formula  space group  functional  electron effective mass [m0]
C26H20MnN10O4S2  P-1  r2SCAN+rVV10  4.80
MgMnWO6  P4_2nm  r2SCAN+U  1.30
BaMn3(CO3)4  R32  r2SCAN+U  2.00
Rb2K2HgP2  R-3m  r2SCAN+rVV10  0.32
CuAsO4  C2/m  r2SCAN+rVV10  3.50
KSr2Cd2Sb3  Pnma  r2SCAN+rVV10  0.27
C11H10N4  P-1  r2SCAN+rVV10  2.00
CsB7O10(OH)2  C2/c  r2SCAN meta-GGA  0.57